Computed values

| compound | case | functional | remark | result |
|---|---|---|---|---|
| Ir(111)-(2×2) with 0.25 ML of O in fcc sites | Br atom (in Br2Si; bonded to Si) of reacted SiBr4 (split into Br2Si (on Ir and O) and 2 × Br (on Ir)), coverage = 0.98/nm2 | RPBE ΔSCF on r²SCAN+rVV10 geometries | not checked against measurements; other products may be lower | core-level Br 3d5/2 binding-energy shift (relative to Br bonded to Si in gaseous SiBr4, after adding the adsorbate-free surface's work function) -2.02 eV |
| bare, unpassivated (-111) surface of the monoclinic polymorph of ZrO2 | Br atom (in Br3Si; bonded to Si, and to Zr of the surface) of reacted SiBr4 (split into Br3Si (on O and Zr) and Br (on Zr)), coverage = 0.75/nm2 | PBEsol ΔSCF on r²SCAN+rVV10 geometries | not checked against measurements; other products may be lower | core-level Br 3d5/2 binding-energy shift (relative to Br bonded to Si in gaseous SiBr4) -0.78 eV |
| clean (100)-oriented TiN surface | Br atom (in Br3Si; bonded to Si) of reacted SiBr4 (split into Br3Si (on Ti) and Br (on Ti)), coverage = 0.86/nm2 | RPBE ΔSCF on r²SCAN+rVV10 geometries | not checked against measurements; other products may be lower; a charge-transfer final state, so the main line may lie higher | core-level Br 3d5/2 binding-energy shift (relative to Br bonded to Si in gaseous SiBr4, after adding the adsorbate-free surface's work function) -4.04 eV |